Simulation summary

amorphous ternary oxide containing indium and zinc in a mole ratio of 1 to 1, O atom (bonded to 2 In and 1 Zn; 3.77 Å from the defect) at an O vacancy (charge 0; the missing O was bonded to 4 In; nearest metals In at 1.9 Å, In at 2.1 Å, In at 2.2 Å, In at 2.4 Å and Zn at 3.5 Å) by r²SCAN (remark: such values missed their lab check; a learned potential made the glass; it may ionize in a larger cell) => quadrupole coupling C_Q of ¹⁷O -3.35 MHz, field-gradient asymmetry η 0.87
gas-phase dissociative electron attachment e⁻ + (SiMe2OMe)2O → CH3Si(O)(CH3)OCH3 + SiMe2(OMe)⁻, parent molecule: 1,3-dimethoxytetramethyldisiloxane by ωB97M-V//ωB97X-D3(BJ) (remark: not checked against measurements) => thermochemical threshold energy at 0 K 5.08 eV
gas-phase dissociative electron attachment e⁻ + SnCl2(NMe2) → SnCl(NMe2)⁻ + Cl by B2GP-PLYP-D3(BJ)//ωB97X-D3(BJ) (remark: not checked against measurements) => thermochemical threshold energy at 0 K 1.31 eV
cluster of 2 In atoms on α-cristobalite SiO2(101) with 4.9 surface F per nm², lowest form found, unreacted with the surface by HSE06+D3(BJ)//r2SCAN+rVV10 (remark: the same calculation in r2SCAN+rVV10 missed its lab check) => binding energy per atom against isolated adatoms (positive if bound) 0.55 eV, energy to detach one atom as an isolated adatom 1.10 eV, binding energy per atom against free atoms (positive if bound) 0.96 eV
gas-phase bond fission of NbF2Cl3 yielding NbF2Cl2 + Cl by ωB97M-V//ωB97X-D3(BJ) (remark: not checked against measurements) => bond dissociation energy at 0 K 3.11 eV
additional rhodium atom in the amorphous Al2O3 matrix, charge +1, mean over cells' lowest sites by r²SCAN (remark: this method missed its lab check; a learned potential made the glass) => distance from Rh to its nearest atom 2.08 Å
V8C7 [P4332] by rev-vdW-DF2 (remark: not checked against measurements) => harmonic free energy of formation at 200 °C -0.602 eV/atom, harmonic free energy of formation at 300 °C -0.597 eV/atom, harmonic free energy of formation at 400 °C -0.591 eV/atom
CuAu-I ordered InGaAs2 [P-4m2], vacancy of As next to interstitial H, an ordered alloy, in its lowest form at each charge by DD-r2SCAN (remark: not checked against measurements) => lowest principal value of the elastic dipole (positive if it expands the crystal) (charge 0) -13.6 eV, middle principal value of the elastic dipole (positive if it expands the crystal) (charge 0) -2.6 eV, highest principal value of the elastic dipole (positive if it expands the crystal) (charge 0) 4.2 eV